Calculated properties

Compound; Symmetry; Case; Theory; Remark; Result
Nd2Ti2O5S2; I4/mmm; N on S's site; r2SCAN with HSE06 band edges; further charges may be stable; "no. of unpaired electrons for defect charge 0 1; no. of unpaired electrons for defect charge -1 0.00"
monoclinic PtP2S6; C2; O_S center, 4c site (0.24, -0.0, 0.76), most favorable growth conditions for this defect; r2SCAN+rVV10 with HSE06 band edges; -; energy of defect formation with the Fermi level at the gap centre 1.12 eV
(201)-oriented orthorhombic Ba4MnGa2S6F4 surface; Cmce; S-terminated, with Ba beneath, from the bulk band edges; hybrid DFT (HSE06); -; ionization potential 5.13 eV
MnFe3Al2; Cmmm; (110) surface, ending in half a plane of Fe over Al, Fe and Mn; DFT (r2SCAN); -; mean tensile surface stress (τ_11 + τ_22)/2 2.0 N/m
columbite-type NiV2O6; Pbcn; -; r2SCAN+U; -; net spin moment 0.22 μB/atom
monoclinic GeSiS3; P21/c; substitutional vanadium on the Ge site, in the growth environment that most promotes this defect; r2SCAN+rVV10 with HSE06 band edges; further charges may be stable; energy of defect formation with the Fermi level at the gap centre 1.19 eV
diamond cubic Si; Fd-3m; nearest-neighbor S_Si–P_Si pair; hybrid DFT (HSE06); -; "trap level E_t − E_v (+/0) 1.06 eV; trap depth E_c − E_t (+/0) 0.08 eV"
CsK2Sb; Fm-3m; Cs vacancy, in the growth that favours it most; r2SCAN+rVV10 with HSE06 band edges; further charges may be stable; defect formation energy at the valence band maximum (q = -1) 0.49 eV
(101)-oriented tetragonal MgGa2SnAs4 surface; I-42m; Sn-terminated, with As beneath, from the bulk band edges; r2SCAN+rVV10; -; ionization potential 5.13 eV
orthorhombic BaAl4S7; Pmn21; V_S center, 2a (0, 0.86, 0.52); r2SCAN with HSE06 band edges; further charges may be stable; "trap level E_t − E_v (2+/0) 1.69 eV; trap depth E_c − E_t (2+/0) 2.47 eV"
(210)-oriented cubic MgCd3O4 surface; P-43m; terminated by Cd (out of MgCd), with O, a half layer of Cd and O beneath, from the bulk band edges; DFT (r2SCAN); -; ionization potential 5.47 eV
monoclinic Li3Zn2SbO6; C2/m; Si_Sb center; r2SCAN with HSE06 band edges; further charges may be stable; "0–0 transition energy for electron capture starting from charge state 0 3.10 eV; structural relaxation energy after a defect of charge 0 captures an electron 1.17 eV; average phonon energy ⟨ħω⟩ for electron trapping at a defect of charge 0 68 meV; lower bound to the Huang-Rhys S factor for electron capture at a centre in charge state 0 17.3; classical energy barrier to non-radiative electron capture by the defect in charge state 0 0.79 eV; PL band maximum ħω_max for radiative capture of a CBM electron in charge state 0 1.93 eV"